Computed values

Q: What does ωB97X-D3(BJ) give for the gas-phase oxidative addition Rh(C2H4)Cp + H2S → RhH(C2H4)Cp(SH)?
A: The S-H distance (broken bond, in the product) is 2.50 Å, the S-H Mayer bond order (broken bond, in the product) is 0.06, the Rh-S distance (new bond in the product) is 2.32 Å, the Rh-S Mayer bond order (new bond in the product) is 0.93, the Rh-H distance (new bond in the product) is 1.53 Å and the Rh-H Mayer bond order (new bond in the product) is 0.81.

Q: What does ωB97X-D3(BJ) give for the TS for gas-phase activation of H₂S by RhCl₃ via oxidative addition to form RhH(SH)Cl₃ (singlet path)?
A: The S-H distance (breaking bond) is 2.44 Å, the S-H Mayer bond order (breaking bond) is 0.08, the Rh-S distance (forming bond) is 2.12 Å, the Rh-S Mayer bond order (forming bond) is 1.33, the Rh-H distance (forming bond) is 1.51 Å and the Rh-H Mayer bond order (forming bond) is 0.81.